Calculated properties

formula & case & method & remark & log10 kf (kf in s⁻¹, ZPE-corrected) at 125 °C & log10 kf (kf in s⁻¹, ZPE-corrected) at 400 °C & log10 of the ZPE-corrected reverse rate constant in s⁻¹ at 125 °C & log10 of the ZPE-corrected reverse rate constant in s⁻¹ at 400 °C \\
\hline
SiO₂ on Si₀.₇₅Ge₀.₂₅(110) coherently strained to Si & Si dangling bond (backed by three Si, a centre of the Pb family) near the interface, 0.7 Å into the Si0.75Ge0.25 from interface 2, total charge 0, reaction: Si• + HF → Si-F + H & r2SCAN + transition-state theory with a kT/h prefactor & one path at one site in one model; the released atom ends up bonded, not free; not checked against measurements & 3.7 & 7.7 & -1.7 & 4.5 \\
three-coordinated Si defect (2 × Si, 1 × O neighbors) near the interface of Si(001) with SiO₂ & 1.2 Å into the Si from interface 1, total charge 0, reaction: Si-H + NH3 → Si-NH2 + H2 & RPBE + transition-state theory with a kT/h prefactor & one path at one site in one model; not checked against measurements & 2.3 & 6.9 & 2.7 & 7.1 \\